| Formula | System | Functional | Remark | Result |
|---|---|---|---|---|
| the aqueous cleavage of the Si-Si bond of Si(SiH3)(SnH3)(OH)-SiH3 (a cluster model of SiGeSn) by water | 3 further explicit waters, in pure water, direct path with no adduct | ωB97M-V/C-PCM//B3LYP-D4 | this method missed its lab check | Gibbs free energy barrier at 25 °C (largest rise from the reactants or any preceding minimum) 128.4 kJ mol⁻¹; log10 of the pseudo-first-order Eyring rate constant per bond in s⁻¹ at 25 °C in pure water -9.7 |
| cleavage of the B–O bond in the borosilicate glass model cluster BF2–OSi(OH)3 by aqueous F⁻ | 3 additional explicit water molecules, 1 M etchant, associative mechanism | ωB97M-V/SMD//B3LYP-D4 | this method missed its lab check; a lower path may exist | ΔG‡ at 25 °C (maximum rise in G from the reactants or any prior on- or off-path minimum) 133.8 kJ mol⁻¹; log10 of the per-bond transition state theory rate in s⁻¹ at 25 °C in 1 M etchant -10.6; per-bond log_10(k_TST/L mol⁻¹ s⁻¹) at 25 °C in the dilute limit 3.4 |
| Si–N bond cleavage in Si(OSiH3)3-NHSiH3 (silicon oxynitride cluster model) via acid hydrolysis with H3O⁺ in water | 3 extra explicit H2O, [etchant] = 1 M, associative alternative to the lowest pathway found | r²SCAN-D4/SMD//B3LYP-D4 | this method missed its lab check; ωB97M-V's Si-N barriers are far below those from measured etch rates | Gibbs free energy barrier at 25 °C (largest rise from the reactants or any preceding minimum) 58.0 kJ mol⁻¹ |
| oxidation of the Si-Si bond in the silicon cluster model Si(SiH3)2(OH)-SiH3 by aqueous H2O2/NH3 | extra explicit H2O: 3, etchant: 1 M and preassociated, oxidation: multistep | LC-ωPBE-D3(BJ)/SMD//B3LYP-D4 | this method missed its lab check | Gibbs free energy barrier at 25 °C (largest rise from the reactants or any preceding minimum) 71.3 kJ mol⁻¹; common logarithm of the transition-state theory (TST) rate per bond per second with 1 molar pre-associated etchant at 25 °C 0.3 |
| Si-O bond breaking by OH⁻(aq) in SiO2 modeled as a Si(OSiH3)3-OSiH3 cluster | 3 additional explicit water molecules, 1 M etchant, associative mechanism | PBE0-D3(BJ)/SMD//B3LYP-D4 | this method missed its lab check | Gibbs free energy barrier at 25 °C (largest rise from the reactants or any preceding minimum) 63.3 kJ mol⁻¹; log10 of the per-bond transition state theory rate in s⁻¹ at 25 °C in 1 M etchant 1.7 |
| Si-O bond breaking by HF2⁻(aq) in SiO2 modeled as a Si(OH)3-OSi(OH)3 cluster | 4 additional explicit water molecules, 1 M etchant, associative mechanism | ωB97M-V/SMD//B3LYP-D4 | this method missed its lab check | Gibbs free energy barrier at 25 °C (largest rise from the reactants or any preceding minimum) 42.8 kJ mol⁻¹; log10 of the per-bond transition state theory rate in s⁻¹ at 25 °C in 1 M etchant 5.3; per-bond log_10(k_TST/L mol⁻¹ s⁻¹) at 25 °C in the dilute limit 6.8 |
| silicon nitride wet-etch step in which aqueous H3O⁺ breaks the Si-N bond of the model cluster Si(NH2)(OH)2-NH2 by acid hydrolysis | 3 extra explicit H2O, [etchant] = 1 M, associative alternative to the lowest pathway found | LC-ωPBE-D3(BJ)/SMD//B3LYP-D4 | this method missed its lab check; ωB97M-V's Si-N barriers are far below those from measured etch rates | Gibbs free energy barrier at 25 °C (largest rise from the reactants or any preceding minimum) 35.9 kJ mol⁻¹ |
| aqueous oxidation of the Ge-Si bond of Ge(SiH3)(OH)2-SiH3 (a cluster model of SiGe) by peracetic acid with HF | 3 further explicit waters, etchant at 1 mol/L, its parts already together, an alternative to the lowest path found, multistep oxidation | r²SCAN-D4/SMD//B3LYP-D4 | this method missed its lab check; ωB97M-V's barriers for Ge and SiGe are far above those from measured etch rates | Gibbs free energy barrier at 25 °C (largest rise from the reactants or any preceding minimum) 64.1 kJ mol⁻¹ |
| aqueous cleavage of the Si-O bond of Si(OH)3-OAl(OH)3⁻ (a cluster model of a silicate of Al) by acid hydrolysis with H3O⁺ | 3 additional explicit water molecules, 1 M etchant, associative mechanism | ωB97M-V/SMD//B3LYP-D4 | this method missed its lab check; the metal has fewer neighbors than in many solids, so may react far more easily than its film; the metal may hold too few waters; forms with a further bridge, which can be much lower, were left out | Gibbs free energy barrier at 25 °C (largest rise from the reactants or any preceding minimum) 85.8 kJ mol⁻¹; log10 of the per-bond transition state theory rate in s⁻¹ at 25 °C in 1 M etchant -2.2 |
| Si–O bond cleavage in Si(OH)2F-OSiH3 (a cluster model of SiO2) by F⁻ in aqueous solution | 3 additional explicit water molecules, 1 M etchant, associative mechanism | ωB97M-V/C-PCM//B3LYP-D4 | this method missed its lab check | Gibbs free energy barrier at 25 °C (largest rise from the reactants or any preceding minimum) 51.3 kJ mol⁻¹; log10 of the per-bond transition state theory rate in s⁻¹ at 25 °C in 1 M etchant 3.8 |
| aqueous oxidation of the Si-Si bond of SiF-Si at a corner of a ten-atom cage cut from silicon and capped with H, as on a (111) face (a cluster model of silicon) by peracetic acid | 3 extra explicit H2O, [etchant] = 1 M, multistep oxidation pathway | ωB97M-V/SMD//B3LYP-D4 | this method missed its lab check | Gibbs free energy barrier at 25 °C (largest rise from the reactants or any preceding minimum) 85.5 kJ mol⁻¹; log10 of the per-bond transition state theory rate in s⁻¹ at 25 °C in 1 M etchant -2.2; per-bond log_10(k_TST/L mol⁻¹ s⁻¹) at 25 °C in the dilute limit -2.2 |
| aqueous cleavage of the Si-O bond of Si(OH)2-O in the ring Si(OH)2O(Si(OH)2O)3 (a cluster model of SiO2) by HF | 3 extra explicit H2O, [etchant] = 1 M, associative alternative to the lowest pathway found | ωB97M-V/SMD//B3LYP-D4 | this method missed its lab check | Gibbs free energy barrier at 25 °C (largest rise from the reactants or any preceding minimum) 61.0 kJ mol⁻¹ |
| the aqueous cleavage of the Si-F bond of Si(SiH3)3-F (a cluster model of silicon after a halogen's etch) by HO2⁻ (keeping its O-O bond) | 3 further explicit waters, etchant at 1 mol/L, an alternative to the lowest path found, associative path | DLPNO-CCSD(T)/CBS//B3LYP-D4 plus ωB97M-V/SMD solvation | this method missed its lab check; rough, as a constrained structure stands in for a saddle | Gibbs free energy barrier at 25 °C (largest rise from the reactants or any preceding minimum) 48.0 kJ mol⁻¹ |
| the aqueous oxidation of the Si-Si bond of SiH2(OH)-SiH2PH2 (a cluster model of phosphorus-doped silicon) by H2O2 | 3 further explicit waters, etchant at 1 mol/L, multistep oxidation | r²SCAN-D4/SMD//B3LYP-D4 | this method missed its lab check | Gibbs free energy barrier at 25 °C (largest rise from the reactants or any preceding minimum) 67.8 kJ mol⁻¹; log10 of the per-bond transition state theory rate in s⁻¹ at 25 °C in 1 M etchant 0.9 |
| Ti–N bond cleavage in Ti(OH)3-NH2 (a cluster model of an oxidized titanium nitride surface) by H3PO4 in aqueous solution | 3 additional explicit water molecules, 1 M etchant, alternative to the lowest pathway found, incoming group binds to the metal first | r²SCAN-D4/SMD//B3LYP-D4 | this method missed its lab check; the metal has fewer neighbors than in many solids, so may react far more easily than its film; the metal may hold too few waters; ωB97M-V's barriers on metals are below measured ones | Gibbs free energy barrier at 25 °C (largest rise from the reactants or any preceding minimum) 47.1 kJ mol⁻¹ |
| aqueous cleavage of the Ge-Si bond of GeH-Si at a corner of a ten-atom cage cut from silicon and capped with H, as on a (111) face, with Si elsewhere (a cluster model of SiGe) by water | microsolvated by 3 additional waters, in pure water, direct adduct-free channel, not the lowest channel located | LC-ωPBE-D3(BJ)/SMD//B3LYP-D4 | this method missed its lab check; ωB97M-V's barriers for Ge and SiGe are far above those from measured etch rates | Gibbs free energy barrier at 25 °C (largest rise from the reactants or any preceding minimum) 215.4 kJ mol⁻¹ |